First-principles data

At the r2SCAN+rVV10 level, the reaction C=C + H2O → C(OH)-CH of one molecule with one C=C bond in hydrogenated amorphous carbon (a-C:H, 36 at.% H, C96H54 cell) (at one 1.33 Å bond picked as typical, with the attacked C bonded to 3 C, and the double bond's other C to 3 C at angles of 108° and 125° to the bond, at the transition state) (remark: the glass is a bond-switching model; the highest of 2 saddles) shows an imaginary wavenumber with the rest of the glass held still of 258 cm-1, a distance from the attacked C to the double bond's other C of 1.46 Å, a distance from the attacked C to the molecule's O of 2.24 Å, a distance from the molecule's O to the transferred H of 2.09 Å and a distance from the double bond's other C to the transferred H of 1.09 Å.